Computed values

With HSE06 on r²SCAN geometries, we obtain for a Zn atom (bonded to 4 O; 3.25 Å from the defect) at interstitial H (charge -1; as a hydroxyl; nearest metals Zn at 2.7 Å, In at 2.8 Å, Ga at 2.8 Å, In at 3.0 Å and Zn at 3.1 Å) in low-density non-crystalline InGaZnO4 (mass density 5.24 g/cm³) (remark: such values missed their lab check; a learned potential made the glass; metals trap two of the electrons, and in HSE06 such forms are almost never as stable as charge +1; includes a lasting rearrangement of the glass; the sign means little, as η is near 1) a QCC C_Q for Zn-67 of -11.5 MHz. Calculations on an isolated neutral Al–Pd atom pair (lowest state found, E(AB) − E(A) − E(B)) with scalar-relativistic ωB97M-V (remark: not checked against measurements) yield an energy relative to the separated atoms at R = 0.5 Å of 1133.8 eV, an energy relative to the separated atoms at R = 0.6 Å of 645.8 eV, an energy relative to the separated atoms at R = 0.7 Å of 391.0 eV, an energy relative to the separated atoms at R = 0.8 Å of 245.9 eV, an energy relative to the separated atoms at R = 0.9 Å of 156.2 eV and an energy relative to the separated atoms at R = 1 Å of 97.78 eV. Calculations on a Ga atom (neighbours O at 1.80, 1.81, 1.89 and 1.89 Å; nearest metal Ga at 3.09 Å; 2.49 Å from the defect) at interstitial H (charge 0; as H on metal; nearest metals Zn at 1.9 Å, Zn at 2.5 Å, Ga at 2.5 Å, Zn at 2.7 Å and Ga at 3.0 Å) in non-crystalline In–Ga–Zn oxide with [In]:[Ga]:[Zn] = 1:3:2 with HSE06 on r²SCAN geometries (remark: a learned potential made the glass; the structure isn't a minimum in HSE06; this method's Ga and In couplings were 30 to 70% too small in two measured radicals; the isotropic part lacks core polarization; this form is never the stable one in HSE06) yield an a_iso for ⁶⁹Ga of -45.5 MHz, a ⁶⁹Ga principal hyperfine coupling (smallest in magnitude) of -44.4 MHz, a principal ⁶⁹Ga HFCC (middle in magnitude) of -45.3 MHz and a principal ⁶⁹Ga hyperfine coupling constant of largest magnitude of -46.7 MHz. Calculations on B on Si's site next to F on O's site in HfSiO4 [I41/amd] (charge 0, Cs symmetry, local vibrational mode: the 2nd highest of 3) with r²SCAN (remark: its lab check passed, but had no case like this; may lie within the host's longitudinal optical band) yield a Δω_harm (¹¹B→¹⁰B at defect B) of 30.3 cm⁻¹. With DD-PBE0 on HSE06 geometries, we obtain for the B–F complex (B_Si–F_i) in α-quartz SiO2 [P3221, No. 154] (charge -1, spin 1/2, about C1 symmetry, nucleus: B with 3 O at 1.36 to 1.37 Å, part of the defect, 3.24 Å from the atom with the most spin) an a_iso(¹¹B) of -0.09 MHz, a ¹¹B anisotropic hyperfine constant b (A∥ = a + 2b) of 0.51 MHz, an e²qQ/h for ¹¹B of 3.49 MHz and a spin-up minus spin-down electron count in the atom's Voronoi cell of 0.000 electrons. Calculations on gaseous CoI(CO)3⁺ (doublet, cation of: tricarbonyliodocobalt) with ωB97M-V//ωB97X-D3(BJ) (remark: a ground state's spin is unsure) yield an Eel(quartet) − Eel(doublet) of 0.04 eV. Calculations on phenol adsorbed on bare Rh(111) (adsorbed without dissociation, 1.01/nm²) with vdW-DF2 yield a d_min(C_ads-Rh_surf) of 2.29 Å. Calculations on the reaction O-AlMe2* + O3 → O-AlMe(CH2-OOOH)* (oxidant's insertion; following O-H* + AlMe3 → O-AlMe2* + CH4; the grafted Al is bonded to one O and one OH of the surface) on α-Al2O3(0001), hydroxylated, 15.3 bridging OH groups/nm² (surface cell area 1.37 nm²) with transition-state theory on HSE06-D3(BJ)//r²SCAN+rVV10 (remark: not checked against measurements; a higher saddle may lie on the way; one determinant describes ozone poorly) yield a log10 r (r in s⁻¹ per free site), from the gas phase at 1 Torr and 100 °C of 0.8, a log10 r (r in s⁻¹ per free site), from the gas phase at 1 Torr and 200 °C of 1.1, a log10 r (r in s⁻¹ per free site), from the gas phase at 1 Torr and 300 °C of 1.3 and a log10 r (r in s⁻¹ per free site), from the gas phase at 1 Torr and 400 °C of 1.6.